First-principles data

We ran PBEsol ΔSCF on r2SCAN geometries on the tin–magnesium complex (Sn_Ga–Mg_Zn) in IGZO (space group P2/m) (Ga and Zn ordered in rows, charge +1, atom: Mg with 5 O at 1.94 to 2.22 Å, part of the defect) (remark: such values missed their lab check, which had only other elements; the frozen core may make Mg's shifts 10 to 20% too large) and found that its Mg 2p binding energy minus that of magnesium substituting for zinc in charge state 0 is 0.31 eV.